{"compound": "Ge(100)-(2×1), with one H on each dimer atom, after adsorbing 1.6 HF per nm²", "system": "1.28 nm² cell", "method": "r²SCAN+rVV10", "remark": "a rebuilt layer, which a real surface needn't reach; from a provisional projection", "mean F-Ge ICOHP (added F bonded to 1 Ge) [eV]": -6.79, "mean F-Ge bond order ICOBI (added F bonded to 1 Ge)": 0.65}